{"compound": "θ-TaN", "space_group": "No. 187", "system": "As dopant on a Ta site, 1-in-18 replacement", "method": "BEEF-vdW", "remark": "doubtful: it includes the strain energy of another functional's geometry", "substitution energy [eV]": 4.9}
{"compound": "ordered MnSi0.5Ge1.5", "space_group": "No. 38", "method": "GGA-PBEsol", "remark": "not the ground state", "volume [Å³ per atom]": 13}
{"compound": "SrTiSn3", "space_group": "No. 194", "system": "vanadium dopant on a Ti site, 1-in-6 replacement", "method": "GGA-PBEsol", "density of states within about 0.4 eV of the Fermi level [states/eV per atom]": 0.590}
{"compound": "Ta2Nb5", "space_group": "No. 166", "system": "(0001) slab, thickness t = 13.3 Å", "method": "r2SCAN+SOC", "work function [eV]": 3.9}
{"compound": "ordered Ga0.6Al0.4As", "space_group": "No. 119", "system": "(100) slab, thickness t = 6.0 Å", "method": "r²SCAN", "electron affinity [eV]": 4.8}
{"compound": "Co7B3", "space_group": "No. 186", "system": "Fe dopant on a Co site (site 1 of 3), 1-in-28 replacement", "method": "r2SCAN+rVV10", "density of states within about 0.4 eV of the Fermi level [states/eV per atom]": 0.631, "spin polarisation near the Fermi level [%]": -53.08, "net spin moment of the cell [μB]": 38.92, "largest spin moment on one atom [μB]": 2.453}
{"compound": "HfZrO4", "space_group": "I41/a", "method": "PBE0@PBE", "calculated widest gap near the Fermi level [eV]": 6.984, "calculated gap between filled and empty levels [eV]": 6.984}
{"compound": "B6C", "space_group": "No. 166", "system": "Ge dopant on a C site, 1-in-8 replacement", "method": "r2SCAN+D3(BJ)-ATM", "density of states within about 0.4 eV of the Fermi level [states/eV per atom]": 0.113}
{"compound": "FeCoNi2", "space_group": "No. 123", "system": "neutral antisite Fe on the Ni sublattice, simulation box of 32 atoms", "method": "r²SCAN", "density of states within about 0.4 eV of the Fermi level [states/eV per atom]": 0.601, "spin polarisation near the Fermi level [%]": -54.60, "net spin moment of the cell [μB]": 49.85, "largest spin moment on one atom [μB]": 3.049}
{"compound": "Mg8Ag2In", "space_group": "No. 44", "method": "DFT-LDA", "density of states within about 0.4 eV of the Fermi level [states/eV per atom]": 0.340}
{"compound": "Nb4AuZnC2", "space_group": "P-6m2", "system": "neutral C-on-Zn antisite, 32-atom cell, from the pure elements", "method": "r2SCAN+SOC", "remark": "doubtful: it includes the strain energy of another functional's geometry", "formation energy [eV]": 3.0}
{"compound": "HfCo4As2", "space_group": "No. 136", "method": "GGA-PBEsol", "volume [Å³ per atom]": 13}